Simulation summary

crystal; symmetry; case; method; result
Ba2Ca7; P-31m; (10-10) surface, 11.9 Å film; optB88-vdW; surface formation energy 0.72 J m⁻²
ordered Ta0.5Nb0.5Mo; Cmm2; (100) slab, 9.5 Å film; HSE06; WF 3.59 eV